{"formula": "OH-terminated amorphous HfO₂ (6.7 OH nm⁻²)", "case": "reaction [C2H2N3]* + Hf(NMe2)4 → NMe2* + [C2H2N3]Hf(NMe2)3* (Hf(NMe2)4 = tetrakis(dimethylamido)hafnium) at a full inhibitor layer of 1,2,4-triazole (bound by triazole + OH* → C2H2N3* + H2O; 4.2 per nm²), in-plane cell area 1.19 nm²", "xc": "HSE06-D3(BJ)//r2SCAN+rVV10", "remark": "not checked against measurements; an unconfirmed saddle; one patch of a glass that a learned potential made", "transition-state energy (relative to the separated reactants) [eV]": -0.05, "activation barrier (from the adsorbed state) [eV]": 1.26}
{"formula": "amorphous In-Ga-Zn-O (In:Ga:Zn = 5:1:6)", "case": "In atom (neighbours O at 2.09, 2.12 and 2.13 Å; nearest metal Zn at 2.94 Å; 2.29 Å from the defect) with the most spin in its sphere at an O vacancy holding one H (charge 0; as H on metal; the missing O was bonded to 2 In and 2 Zn; nearest metals Zn at 1.9 Å, Zn at 2.1 Å, In at 2.1 Å, In at 2.3 Å and In at 3.7 Å)", "xc": "LAK on r2SCAN geometries", "remark": "not checked against measurements; a learned potential made the glass; the isotropic part lacks core polarization; this form is never the stable one in HSE06", "isotropic ¹¹⁵In hyperfine coupling [MHz]": 1885, "principal ¹¹⁵In hyperfine value (smallest in size) [MHz]": 1816, "principal ¹¹⁵In hyperfine value (middle in size) [MHz]": 1821, "principal ¹¹⁵In hyperfine value (largest in size) [MHz]": 2019}
{"formula": "perovskite LaAlO3", "case": "(001) film at +2% biaxial strain, space group Imma, pseudocubic axes a ≤ b", "xc": "DFT (PBEsol)", "remark": "the same calculation in PBEsol on the r2SCAN+rVV10 structure missed its lab check", "optical permittivity along a": 4.81, "optical permittivity along b": 4.81, "optical permittivity along c": 4.67}
{"formula": "one adsorbed Mn atom on an Mo(110) substrate", "xc": "transition-state theory on RPBE with r2SCAN+rVV10's prefactor", "remark": "the same calculation in r2SCAN+rVV10 missed its lab check on barriers", "rate per path of hopping in the easiest direction (25 °C) [s⁻¹]": 1e+08, "rate per path of hopping in the easiest direction (100 °C) [s⁻¹]": 7.5e+08, "rate per path of hopping in the easiest direction (250 °C) [s⁻¹]": 7.4e+09, "rate per path of hopping in the easiest direction (400 °C) [s⁻¹]": 2.6e+10}